Calculated properties

| Crystal | Symmetry | Method | Bulk elastic modulus [GPa] |
|---|---|---|---|
| CsTi3Sb4Te | P6/mmm | r²SCAN+rVV10 | 32 |